Crystal & Symmetry & System & experiment & Functional & Remark & Result \\
\hline
MgHg4SeTe4 & Imm2 & - & - & PET-OMat-S (machine-learned potential) & - & G_VRH 13.01 GPa; polycrystalline Young's modulus (Hill) 34.58 GPa; VRH Poisson's ratio 0.329; longitudinal acoustic velocity (polycrystalline average) 2.764 km/s; isotropic aggregate VS 1.395 km/s; Debye temperature from elastic constants 142.1 K \\
Cs3H2F & Immm & (001) biaxial strain, ε = +1.5% & - & SevenNet-l3i5 (machine-learned potential) & - & strain energy per atom 0.539 meV per atom; mean biaxial stress (tension positive) 0.166 GPa \\
Sr2AuN & R3m & - & - & DFT (PBEsol) & - & G_VRH 24.50 GPa; polycrystalline Young's modulus (Hill) 63.04 GPa; second-order elastic constant C11 76.01 GPa; second-order elastic constant C12 35.34 GPa; second-order elastic constant C13 31.98 GPa \\
CsMg4PAs2 & P4/mmm & -1% biaxial strain in the (100) plane & - & MACE-MPA-0 (machine-learned potential) & - & lowest zone-center optical phonon frequency (negative if imaginary) 33.44 cm^-1 \\
BaAlGaPo4 & I222 & - & - & MS0 & - & orientationally averaged effective hole mass (harmonic average) 0.215 mₑ \\
Sr2CrNbO6 (strontium chromium niobium oxide) & C2/m & +2% uniaxial deformation along [010] & - & DFT (PBEsol) & not the ground state & largest local magnetic moment (spin contribution) 2.343 μB; strain energy per atom 3.655 meV per atom; uniaxial stress (+ tensile, − compressive) 4.878 GPa \\
SrZnCdF6 (strontium zinc cadmium fluoride) & P312 & (0001) biaxial strain, ε = -1% & - & AM05 & - & strain energy per atom 0.884 meV per atom; mean biaxial stress (tension positive) -0.836 GPa \\
RbScC2S5O & P1 & - & - & r2SCAN meta-GGA & doubtful: the cell and its end members may not have kept one structure & alloy formation enthalpy from the R-3 parent compounds RbScC2O6 and RbScC2S6 9.603 meV per atom \\
InSb3SSe5 & Cm & - & - & rVV10 & - & frequency of the highest optical mode at Γ in the computed cell 200.9 cm^-1 \\
intermetallic VCu2Pd & I4/mmm & - & - & DFT (PBEsol) & - & longitudinal acoustic velocity (polycrystalline average) 5.495 km/s; isotropic aggregate VS 2.733 km/s; Debye temperature from elastic constants 393.1 K \\
In4N3P & Pm & - & - & r2SCAN meta-GGA & - & avg. 1NN shell distance (In site) 2.207 angstrom \\
ZrV2GaN (zirconium vanadium gallium nitride) & Cmcm & - & - & vdW-DF-cx & - & DOS within ~0.4 eV of EF 0.739 states/eV per atom \\
Cs3La3S3Te2Se & Cm & - & - & r2SCAN meta-GGA & doubtful & average electron effective mass 0.60 mₑ \\
Ca2La4Sn2ON & I4/mmm & - & - & TPSS & doubtful: it includes the strain energy of another functional's geometry & ΔHf -1.31 eV/atom \\
Cu2SnTe3 (copper tin telluride) & Imm2 & - & Cu2SnTe3 (phase not stated): formation enthalpy = -118.7 kJ/mol (298 K, EMF) & r2SCAN+SOC & doubtful: it includes the strain energy of another functional's geometry & ΔHf -0.17 eV/atom \\
MgCu3B (magnesium copper boride) & Pm-3m & - & - & vdW-DF3-opt1 & - & mean atomic volume 12.3 A^3/atom \\
InGaS2 (indium gallium sulfide) & Pmn21 & under uniaxial strain of -2.4% in the [010] direction, other dimensions fixed & - & HSE06 hybrid DFT & - & calculated bandgap energy 2.86 eV \\
InBPSb & R3m & -1.5% uniaxial deformation along [0001] & - & DFT (PBEsol) & - & mean atomic volume 21.3 A^3/atom \\
Zr3Ti3Ge2As & P-62m & (0001) biaxial strain, ε = +2% & - & DFT (PBEsol) & - & mean atomic volume 17.8 A^3/atom \\
CaZn2SeO6 & R3 & - & - & DFT (PBEsol) & - & calculated bandgap energy 1.73 eV \\
Rb2TlI3 & Immm & - & - & DFT-LDA & doubtful & orientationally averaged effective hole mass (harmonic average) 0.843 mₑ \\
AgCuTl2S4 (silver copper thallium sulfide) & I-42m & - & - & SevenNet-l3i5 (machine-learned potential) & - & lowest zone-center optical phonon frequency (negative if imaginary) 41.27 cm^-1 \\
NiO2F2 & P-1 & -2.4% uniaxial deformation along [010] & - & rVV10 & - & mean atomic volume 11.3 A^3/atom \\
Ce2O2Se & P-3m1 & - & - & r2SCAN meta-GGA & doubtful: the cell isn't fully relaxed & mean atomic volume 19.6 A^3/atom \\
CsRb2KH4 (cesium rubidium potassium hydride) & P4/mmm & (001) biaxial strain, ε = -4.5% & - & PBEsol+D3(BJ) & - & mean atomic volume 22.7 A^3/atom \\
ZrNbB4 (zirconium niobium boride) & Immm & - & - & r2SCAN meta-GGA & - & ΔHf -0.91 eV/atom \\
Sc3LuO6 (scandium lutetium oxide) & P3m1 & - & - & DFT (PBEsol) & - & ΔHf -3.52 eV/atom \\
anti-Ruddlesden–Popper Ca4Bi2O & - & - & - & DFT (PBEsol) & - & lowest zone-center optical phonon frequency (negative if imaginary) 59.15 cm^-1 \\
Ta3NbGa2B2 (tantalum niobium gallium boride) & Cm & - & - & PET-OMat-S (machine-learned potential) & - & mean atomic volume 15.3 A^3/atom \\
ZnAl2O4 spinel & Fd-3m & -1.5% biaxial strain in the (001) plane & - & DD-PBE0 & - & calculated minimum direct band gap 7.271 eV \\
In3Ga2Al2P7 (indium gallium aluminum phosphide) & R3m & - & - & r2SCAN meta-GGA & - & average electron effective mass 0.21 mₑ \\
BaSrAgBi & F-43m & at 4 GPa & - & r2SCAN meta-GGA & - & lowest zone-center optical phonon frequency (negative if imaginary) 63.78 cm^-1 \\